r2SCAN+rVV10 run on HfSe₀.₃₃₃S₂.₆₆₇ (P2₁/m), chemically disordered alloy finished: mean first-shell distance R for Hf–Se pairs = 2.72 angstrom, mean first-shell distance R for Hf–S pairs = 2.65 angstrom, average first-neighbour Se–Se interatomic distance = 2.35 angstrom, mean first-shell distance R for Se–S pairs = 2.22 angstrom, average first-neighbour S–S interatomic distance = 2.08 angstrom
r2SCAN+U run on LuNi₀.₇₅Mn₀.₂₅O₃ (Pnma), chemically disordered alloy finished: mean first-shell distance R for Ni–O pairs = 1.98 angstrom, mean first-shell distance R for Mn–O pairs = 1.92 angstrom
r2SCAN+U run on LaV₀.₂₅Rh₀.₇₅O₃ (Pnma), chemically disordered alloy finished: mean first-shell distance R for V–O pairs = 2.02 angstrom, mean first-shell distance R for Rh–O pairs = 2.06 angstrom
r2SCAN+rVV10 run on Pb₀.₈₆₇Ru₀.₁₃₃Te (Fm3̄m), chemically disordered alloy finished: mean first-shell distance R for Pb–Te pairs = 3.25 angstrom, mean first-shell distance R for Ru–Te pairs = 2.82 angstrom
r2SCAN meta-GGA run on (Co₀.₂₅Rh₀.₇₅)₂MnGe (Fm3̄m), chemically disordered alloy finished: mean first-shell distance R for Co–Mn pairs = 2.54 angstrom, mean first-shell distance R for Co–Ge pairs = 2.55 angstrom, mean first-shell distance R for Rh–Mn pairs = 2.60 angstrom, mean first-shell distance R for Rh–Ge pairs = 2.60 angstrom
r2SCAN+U run on Ba₃MnVO₈ (R3̄m), chemically disordered alloy finished: mean first-shell distance R for Mn–O pairs = 1.69 angstrom, mean first-shell distance R for V–O pairs = 1.71 angstrom
r2SCAN meta-GGA run on Sr0.743Ba0.257O2 (I4/mmm), random alloy finished: mean first-shell distance R for Sr–O pairs = 2.68 angstrom, mean first-shell distance R for Ba–O pairs = 2.75 angstrom
r2SCAN meta-GGA run on Ti₀.₉₃₈Ir₀.₀₆₂O₂ (Pbca), chemically disordered alloy finished: mean first-shell distance R for Ti–O pairs = 1.96 angstrom, mean first-shell distance R for Ir–O pairs = 1.99 angstrom
r2SCAN meta-GGA run on La₃Ir₀.₂₅Sb₀.₇₅O₇ (Cmcm), chemically disordered alloy finished: mean first-shell distance R for Ir–O pairs = 1.99 angstrom, mean first-shell distance R for Sb–O pairs = 2.00 angstrom
r2SCAN+U run on CaMn₀.₅Ti₀.₅O₃ (Pnma), chemically disordered alloy finished: mean first-shell distance R for Mn–O pairs = 1.91 angstrom, mean first-shell distance R for Ti–O pairs = 1.95 angstrom
r2SCAN meta-GGA run on Sr₀.₅Ba₀.₅Gd₂O₄ (Pnma), chemically disordered alloy finished: mean first-shell distance R for Sr–O pairs = 2.74 angstrom, mean first-shell distance R for Ba–O pairs = 2.81 angstrom
r2SCAN meta-GGA run on Co₂Fe₀.₂₅V₀.₇₅Al (Fm3̄m), chemically disordered alloy finished: mean first-shell distance R for Co–Fe pairs = 2.48 angstrom, mean first-shell distance R for Co–V pairs = 2.47 angstrom
r2SCAN+U run on BaCo0.25Mg0.75F4 (Cmc21), random alloy finished: mean first-shell distance R for Co–F pairs = 2.05 angstrom, mean first-shell distance R for Mg–F pairs = 2.00 angstrom
r2SCAN meta-GGA run on Sc0.625Y0.375VO4 (I41/amd), random alloy finished: mean first-shell distance R for Sc–O pairs = 2.26 angstrom, mean first-shell distance R for Y–O pairs = 2.35 angstrom
r2SCAN+U run on BaCo0.5Mg0.5F4 (P1), random alloy finished: mean first-shell distance R for Co–F pairs = 2.05 angstrom, mean first-shell distance R for Mg–F pairs = 2.00 angstrom
r2SCAN+rVV10 run on Hf₀.₉₅₂Mo₀.₀₄₈S₂ (P3̄m1), chemically disordered alloy finished: mean first-shell distance R for Hf–S pairs = 2.54 angstrom, mean first-shell distance R for Mo–S pairs = 2.48 angstrom
r2SCAN meta-GGA run on In0.933Bi0.067N (P63mc), random alloy finished: mean first-shell distance R for In–N pairs = 2.17 angstrom, mean first-shell distance R for Bi–N pairs = 2.33 angstrom
r2SCAN+U run on Sr₂V₀.₅Mn₀.₅O₄ (I4/mmm), chemically disordered alloy finished: mean first-shell distance R for V–O pairs = 1.92 angstrom, mean first-shell distance R for Mn–O pairs = 1.94 angstrom
r2SCAN+rVV10 run on AlSbP (P content 89.1%) (F4̄3m), chemically disordered alloy finished: mean first-shell distance R for Al–Sb pairs = 2.59 angstrom, mean first-shell distance R for Al–P pairs = 2.38 angstrom
r2SCAN meta-GGA run on Hf₀.₇₅Sc₀.₂₅B₂ (P6/mmm), chemically disordered alloy finished: mean first-shell distance R for Hf–B pairs = 2.51 angstrom, mean first-shell distance R for Sc–B pairs = 2.51 angstrom
r2SCAN+U run on (V₀.₇₅Cr₀.₂₅)₂O₃ (C2/c), chemically disordered alloy finished: mean first-shell distance R for V–O pairs = 2.02 angstrom, mean first-shell distance R for Cr–O pairs = 2.00 angstrom
r2SCAN+rVV10 run on CdZnS (Cd content 50%) (P6₃mc), chemically disordered alloy finished: mean first-shell distance R for Cd–S pairs = 2.52 angstrom, mean first-shell distance R for Zn–S pairs = 2.34 angstrom
r2SCAN+rVV10 run on Mo₀.₃₅₉W₀.₆₄₁S₂ (R3m), chemically disordered alloy finished: mean first-shell distance R for Mo–S pairs = 2.41 angstrom, mean first-shell distance R for W–S pairs = 2.40 angstrom
r2SCAN meta-GGA run on Cu₂Hg₀.₅Mn₀.₅SiS₄ (Pmn2₁), chemically disordered alloy finished: mean first-shell distance R for Hg–S pairs = 2.56 angstrom, mean first-shell distance R for Mn–S pairs = 2.44 angstrom